Simulation summary

Si–H oxidation in Si(GeH$_3$)(OH)$_2$–H (SiGe cluster model) by H$_2$O$_2$(aq), 3 further explicit waters, etchant at 1 mol/L, multistep oxidation by LC-ωPBE-D3(BJ)/SMD//B3LYP-D4 (remark: this method missed its lab check; the change with temperature is unreliable) => lg(k/s⁻¹) per bond from Eyring theory at 80 °C and c(etchant) = 1 mol/L -9.9
aqueous cleavage of the B-O bond of [B(OH)F2-OSiH3]⁻ (a cluster model of borosilicate glass) by water, 3 further explicit waters, in pure water, dissociative path by LC-ωPBE-D3(BJ)/SMD//B3LYP-D4 (remark: this method missed its lab check; the change with temperature is unreliable; rough, as its top isn't a saddle) => log10 of the per-bond transition state theory rate in s⁻¹ at 80 °C in pure H2O -5.2, log10 of the per-bond transition state theory rate in s⁻¹ at 160 °C in pure H2O -3.2
the aqueous cleavage of the In-O bond of In(OH)2(H2O)-OIn(OH)2(H2O) (a cluster model of In2O3) by HBr, 3 further explicit waters, etchant at 1 mol/L, its parts already together, a path on which the metal first binds the new group by LC-ωPBE-D3(BJ)/SMD//B3LYP-D4 (remark: this method missed its lab check; the change with temperature is unreliable; a structure keeps a stray imaginary mode; the metal has fewer neighbors than in many solids, so may react far more easily than its film; the metal may hold too few waters; ωB97M-V's barriers on metals are below measured ones; forms with a further bridge, which can be much lower, were left out) => log10 k (Eyring, per bond, k in s⁻¹, 80 °C, 1 M preassociated etchant) 7.9
aqueous Si-Ge scission with F⁻ as the etching species (Si(GeH$_3$)F$_2$-GeH$_3$ cluster for SiGe), 3 further explicit waters, etchant at 1 mol/L, associative path by PBE0-D3(BJ)/SMD//B3LYP-D4 (remark: this method missed its lab check; the change with temperature is unreliable; ωB97M-V's barriers for Ge and SiGe are far above those from measured etch rates) => lg(k/s⁻¹) per bond from Eyring theory at 80 °C and c(etchant) = 1 mol/L 4.2
Si-Si oxidation in the Si(SiH$_3$)$_2$(OH)-SiH$_3$ silicon cluster model by H$_2$O$_2$(aq), 2 further explicit waters, etchant at 1 mol/L, multistep oxidation by ωB97M-V/C-PCM//B3LYP-D4 (remark: this method missed its lab check; the change with temperature is unreliable) => lg(k/s⁻¹) per bond from Eyring theory at 80 °C and c(etchant) = 1 mol/L -5.5
aqueous cleavage of the Si-N bond of Si(NH2)3-NH2 (a cluster model of silicon nitride) by water (helped by NH4⁺), 3 further explicit waters, etchant at 1 mol/L, associative path by LC-ωPBE-D3(BJ)/SMD//B3LYP-D4 (remark: this method missed its lab check; the change with temperature is unreliable; ωB97M-V's Si-N barriers are far below those from measured etch rates) => lg(k/s⁻¹) per bond from Eyring theory at 80 °C and c(etchant) = 1 mol/L 5.2
breaking of the Si-N bond in a cluster model of SiCN, Si(CH$_3$)$_2$(NH$_2$)-NHSiH$_3$, by HF with H$_3$O⁺ participation in the aqueous phase, 3 further explicit waters, etchant at 1 mol/L, its parts already together, associative path by PBE0-D3(BJ)/SMD//B3LYP-D4 (remark: this method missed its lab check; the change with temperature is unreliable; ωB97M-V's Si-N barriers are far below those from measured etch rates) => log10 k (Eyring, per bond, k in s⁻¹, 80 °C, 1 M preassociated etchant) 7.9
the aqueous cleavage of the Si-Si bond of Si(OH)3-SiH3 (a cluster model of silicon) by water (helped by ethylenediamine), 3 further explicit waters, etchant at 1 mol/L, associative path by PBE0-D3(BJ)/SMD//B3LYP-D4 (remark: this method missed its lab check; the change with temperature is unreliable) => lg(k/s⁻¹) per bond from Eyring theory at 80 °C and c(etchant) = 1 mol/L 4.1
joint attack of HF and H$_3$O⁺ on Si(OH)$_3$-OZr(OH)$_3$ (a cluster representing zirconium silicate) that breaks the Si–O bond in water, 3 further explicit waters, etchant at 1 mol/L, its parts already together, associative path by PBE0-D3(BJ)/SMD//B3LYP-D4 (remark: this method missed its lab check; the change with temperature is unreliable; the metal has fewer neighbors than in many solids, so may react far more easily than its film; the metal may hold too few waters; forms with a further bridge, which can be much lower, were left out) => log10 k (Eyring, per bond, k in s⁻¹, 80 °C, 1 M preassociated etchant) 5.4
cleavage of the In–Sb bond by HCl in water for the InCl$_2$(H$_2$O)-SbH$_2$ cluster model of InSb, 3 further explicit waters, etchant at 1 mol/L, its parts already together, a path on which the metal first binds the new group by LC-ωPBE-D3(BJ)/SMD//B3LYP-D4 (remark: this method missed its lab check; the change with temperature is unreliable; the metal has fewer neighbors than in many solids, so may react far more easily than its film; the metal may hold too few waters; ωB97M-V's barriers on metals are below measured ones) => log10 k (Eyring, per bond, k in s⁻¹, 80 °C, 1 M preassociated etchant) 3.5
neutral aqueous hydrolysis of GeH$_2$(OH)–SnH$_3$ (a cluster mimicking GeSn) at the Ge–Sn bond, 3 further explicit waters, in pure water, direct path with no adduct by PBE0-D3(BJ)/SMD//B3LYP-D4 (remark: this method missed its lab check; the change with temperature is unreliable) => log10 of the per-bond transition state theory rate in s⁻¹ at 80 °C in pure H2O -5.5, log10 of the per-bond transition state theory rate in s⁻¹ at 160 °C in pure H2O -3.5
aqueous Si-O scission with F⁻ as the etching species (Si(OH)$_3$-OSi(OH)$_3$ cluster for SiO$_2$), 2 further explicit waters, etchant at 1 mol/L, associative path by PBE0-D3(BJ)/SMD//B3LYP-D4 (remark: this method missed its lab check; the change with temperature is unreliable) => lg(k/s⁻¹) per bond from Eyring theory at 80 °C and c(etchant) = 1 mol/L 3.1
neutral aqueous hydrolysis of Al(OH)$_2$(H$_2$O)–SbH$_2$ (a cluster mimicking AlSb) at the Al–Sb bond, 3 further explicit waters, in pure water, hydrolysis by LC-ωPBE-D3(BJ)/SMD//B3LYP-D4 (remark: this method missed its lab check; the change with temperature is unreliable; the metal has fewer neighbors than in many solids, so may react far more easily than its film; the metal may hold too few waters; ωB97M-V's barriers on metals are below measured ones) => log10 of the per-bond transition state theory rate in s⁻¹ at 80 °C in pure H2O 8.3, log10 of the per-bond transition state theory rate in s⁻¹ at 160 °C in pure H2O 7.8
wet-chemical oxidation of the Ge-H bond in Ge(GeH$_3$)F$_2$-H (cluster model for Ge) with an aqueous H$_2$O$_2$ solution, 3 further explicit waters, etchant at 1 mol/L, multistep oxidation by r2SCAN-D4/SMD//B3LYP-D4 (remark: this method missed its lab check; the change with temperature is unreliable; ωB97M-V's barriers for Ge and SiGe are far above those from measured etch rates) => lg(k/s⁻¹) per bond from Eyring theory at 80 °C and c(etchant) = 1 mol/L -1.7
the aqueous cleavage of the In-O bond of In(OH)2(H2O)-OSi(OH)3 (a cluster model of a silicate of In) by F⁻, 3 further explicit waters, etchant at 1 mol/L, a path on which the metal first binds the new group by ωB97M-V/C-PCM//B3LYP-D4 (remark: this method missed its lab check; the change with temperature is unreliable; the metal has fewer neighbors than in many solids, so may react far more easily than its film; the metal may hold too few waters; ωB97M-V's barriers on metals are below measured ones; forms with a further bridge, which can be much lower, were left out) => lg(k/s⁻¹) per bond from Eyring theory at 80 °C and c(etchant) = 1 mol/L 7.7
Si–N bond cleavage in the silicon nitride cluster model Si(NH$_2$)$_2$F-NHSiH$_3$ by HF with acetic acid in aqueous solution, 3 further explicit waters, etchant at 1 mol/L, its parts already together, associative path by ωB97M-V/C-PCM//B3LYP-D4 (remark: this method missed its lab check; the change with temperature is unreliable; probably overstates the barrier, as another protonated group would leave first; ωB97M-V's Si-N barriers are far below those from measured etch rates) => log10 k (Eyring, per bond, k in s⁻¹, 80 °C, 1 M preassociated etchant) 6.0